Computed values

Q: What does DFT (r2SCAN) give for a Zn atom (bonded to 3 O at 1.89 to 1.91 Å) in amorphous ternary oxide containing indium and zinc in a mole ratio of 1 to 2 (melt-quench model no. 4, without defects) (remark: such values missed their lab check; a learned potential made the glass)?
A: The quadrupole coupling C_Q of ⁶⁷Zn is 52.1 MHz and the field-gradient asymmetry η is 0.04.

Q: What does hybrid DFT (HSE06) give for a Re substitutional on Ti in tetragonal lead titanate?
A: The distance from the Re atom to its nearest neighbour, O (charge +3) is 1.72 Å, the displacement of the Re atom from the lattice site (charge +3) is 0.24 Å, the distance from the Re atom to its nearest neighbour, O (charge +2) is 1.70 Å, the displacement of the Re atom from the lattice site (charge +2) is 0.22 Å, the distance from the Re atom to its nearest neighbour, O (charge +1) is 1.78 Å and the displacement of the Re atom from the lattice site (charge +1) is 0.26 Å.